formula & symmetry & functional & width of the photon-energy range with hyperbolic dispersion [eV] & ⟨ε_2^inter⟩ (800–2500 nm) \\
\hline
Zr6WRh5 & Immm & r2SCAN meta-GGA & 0.00 & 39 \\